{"compound": "Pmn21-HfO2 (polar orthorhombic) as a freestanding (100) slab 12 cation layers thick", "system": "indexed with a = 3.4 Å, b = 5.1 Å, c = 3.8 Å, no adsorbates", "method": "r2SCAN+rVV10", "remark": "this method missed its lab check", "cation layer 1–2 spacing change vs. bulk (layer 1 at surface, avg. of both sides) [%]": -20.8, "cation layer 2–3 spacing change vs. bulk (layer 1 at surface, avg. of both sides) [%]": 12.9, "cation layer 3–4 spacing change vs. bulk (layer 1 at surface, avg. of both sides) [%]": -6.3, "cation layer 4–5 spacing change vs. bulk (layer 1 at surface, avg. of both sides) [%]": 3.6, "cation layer 5–6 spacing change vs. bulk (layer 1 at surface, avg. of both sides) [%]": -2.3, "cation layer 6–7 spacing change vs. bulk (layer 1 at surface, avg. of both sides) [%]": 1.9}
{"compound": "freestanding (011)-oriented ZrO2 thin film 6 cation layers thick, cut from the ferroelectric orthorhombic Pca2_1 phase", "system": "polar c axis, F⁻ adsorption on the positive face and F-for-O substitution on the negative face, 1 of each per 38 Å² surface cell", "method": "r2SCAN+rVV10", "remark": "not checked against measurements", "interlayer relaxation between cation layers 1 and 2 relative to the bulk (numbered from the positive polar surface) [%]": -22.2, "interlayer relaxation between cation layers 2 and 3 relative to the bulk (numbered from the positive polar surface) [%]": 11.3, "interlayer relaxation between cation layers 3 and 4 relative to the bulk (numbered from the positive polar surface) [%]": -4.0, "interlayer relaxation between cation layers 4 and 5 relative to the bulk (numbered from the positive polar surface) [%]": 6.1, "interlayer relaxation between cation layers 5 and 6 relative to the bulk (numbered from the positive polar surface) [%]": -10.5}
{"compound": "freestanding (111)-oriented Hf0.5Zr0.5O2 thin film 5 cation layers thick, cut from the ferroelectric orthorhombic Pca2_1 phase", "system": "polar c axis, layer-by-layer Hf/Zr ordering, OH⁻ and H⁺ adsorbed on the positive and negative faces respectively, each at 1 per 45 Å²", "method": "r2SCAN+rVV10", "remark": "not checked against measurements", "interlayer relaxation between cation layers 1 and 2 relative to the bulk (numbered from the positive polar surface) [%]": 0.4, "interlayer relaxation between cation layers 2 and 3 relative to the bulk (numbered from the positive polar surface) [%]": -0.3, "interlayer relaxation between cation layers 3 and 4 relative to the bulk (numbered from the positive polar surface) [%]": 0.0, "interlayer relaxation between cation layers 4 and 5 relative to the bulk (numbered from the positive polar surface) [%]": -0.4}